## triclinic Ag2Mo2O7, Mn(Ag) center (5-fold site), 1-in-8 replacement
PBEsol results
substitutional energy: -1.51 eV

## PtInF6 in C2/m, #12, Ge(In) center, 1-in-4 replacement
r2SCAN+D3(BJ) results
substitutional energy: 0.61 eV

## Hf3Ta2Ga3 in P63/mcm, #193, Si(Ga) center, 1-in-12 replacement
r2SCAN+SOC results
remark: doubtful: it includes the strain energy of another functional's geometry
substitutional energy: -0.93 eV

## YSc2ZrSb2 in I4mm, #107, Nb(Zr) center, 1-in-5 replacement
MACE-MPA-0 (machine-learned potential) results
substitutional energy: 1.29 eV

## KBiO2 in C2/c, #15, Sn(Bi) center, 1-in-8 replacement
HSE06 results
remark: doubtful: it includes the strain energy of another functional's geometry
substitutional energy: 0.13 eV

## Ir4InSe8 in I-4m2, #119, Rh(Ir) center, 1-in-8 replacement
PBEsol results
substitutional energy: -0.43 eV

## ErPdCu4 in F-43m, #216, Ni(Pd) center, 1-in-4 replacement
HSE06 results
remark: doubtful: it includes the strain energy of another functional's geometry
substitutional energy: -8.75 eV

## SrLa2ZrO6 in R3, #146, vanadium-on-Zr substitution, 1-in-4 replacement
r2SCAN results
substitutional energy: 3.76 eV

## PdIn2 in C2/m, #12, Sn(In) center (11-fold site), 1-in-24 replacement
r2SCAN results
substitutional energy: 0.12 eV

## CoNi3Cu2Al6 in Amm2, #38, Ga(Al) center (next to 6 Al, 2 Cu and 6 Ni), 1-in-12 replacement
r2SCAN+rVV10+SOC results
remark: doubtful: it includes the strain energy of another functional's geometry
substitutional energy: 0.55 eV

## KSrNb2O6 in Cmmm, #65, C(O) center (site 1 of 2), 1-in-18 replacement
SevenNet-0 (machine-learned potential) results
substitutional energy: 5.27 eV

## β-GaSe in P63/mmc, #194, Ta(Se) center, 1-in-16 replacement
r2SCAN+rVV10 results
remark: doubtful: it includes the strain energy of another functional's geometry
substitutional energy: 5.52 eV

## ScTe in P63/mmc, #194, N(Te) center (site 2 of 2), 1-in-16 replacement
PBEsol results
remark: doubtful
substitutional energy: 0.89 eV

## Ag2SnTe3 in Fdd2, #43, Bi(Te) center (site 1 of 3), 1-in-12 replacement
TM results
remark: doubtful: it includes the strain energy of another functional's geometry
substitutional energy: 0.65 eV

## Mg3Pd2Ag3 in P-62m, Cd substituting for Mg, 1 in 9
PBEsol results
substitutional energy: 0.44 eV

## Nb6CrGa2 in P31m, Cd substituting for Ga, 1 in 6
r2SCAN+SOC results
remark: doubtful: it includes the strain energy of another functional's geometry
substitutional energy: 2.16 eV